Calculated properties

We ran PBEsol on a neutral Pd vacancy (V_Pd) (11-fold site) in CoPd5As in P4/mmm, #123 (pure-element reservoirs, 28-atom supercell) and found that its defect formation energy is 1.34 eV. When Sn-site Ti (Ti_Sn) in a sheet of HfZrSnS6 (1/4 substitution) is calculated with HSE06, the ionization potential is 7.21 eV. We ran r2SCAN+D3(BJ)-ATM on a neutral O vacancy (V_O) (site 4 of 4) in TiRu3O8 in P2/m, #10 (supercell of 48 atoms) and found that its density of states within about 0.4 eV of the Fermi level is 0.578 states/eV per atom. When Hg-site Sb (Sb_Hg) (site 1 of 3) in MgCd3Hg3S7 in P1, #1 (1/6 substitution) is calculated with r2SCAN+D3(BJ)+SOC (remark: doubtful: it includes the strain energy of another functional's geometry), the substitution energy is 1.74 eV. We ran PBEsol on the (11-20) facet of Sr2Ca4La in P3m1, #156 (slab thickness = 7.8 Å) and found that its work function is 2.67 eV. We ran LDA on Y2FeGa6 in Fm-3m, #225 and found that its net moment is 0.14 μB per atom. When the (11-20) surface of SrCuO6I in P312 (5.1 Å film) is calculated with r2SCAN+D4, the net moment is 0.00 μB per atom. We ran HSE06 on Co-site Ir (Ir_Co) in TaCoAl5 in P4/mmm, #123 (1/4 substitution) and found that its substitution energy is -1.52 eV. We ran r2SCAN on the (001) surface of Ca2BiF in P21/c (10.3 Å film) and found that its ionization potential is 4.22 eV. When copper(II) tantalate in Imm2, #44 is calculated with r2SCAN+D3(BJ)-ATM, the largest spin moment on one atom is 0.665 μB. When W2B3 in Imm2, #44 is calculated with N12, the volume is 9.8 Å³ per atom. When a film, in (010) orientation, of ScBiS2 (thickness ≈ 7 Å, indexed as {11-20} in the underlying hexagonal cell) is calculated with HSE06 (remark: doubtful), the theoretical smallest direct gap is 0.574 eV. When the (110) surface of MgZrCo in Cmcm (12.4 Å film) is calculated with PBEsol, the surface energy is 1.73 J/m². We ran r2SCAN+rVV10 on the (110) facet of Rh8Ni in I4/mmm, #139 (slab thickness = 11.3 Å) and found that its theoretical band gap is 0.00 eV. We ran r2SCAN on Rh-site Ru (Ru_Rh) in RhFeNi2O6 in R3, #146 (1/4 substitution) (remark: doubtful) and found that its net spin moment of the cell is 27 μB and its largest spin moment on one atom is 3.859 μB. When RbAgO2 in Cmcm is calculated with PBEsol, the shear modulus (Hill average) is 13.67 GPa, the Young's modulus (Hill average) is 35.74 GPa, the Poisson's ratio (Hill average) is 0.308, the longitudinal speed of sound in a polycrystal is 3.322 km/s, the transverse speed of sound in a polycrystal is 1.751 km/s and the elastic Debye temperature is 211.3 K.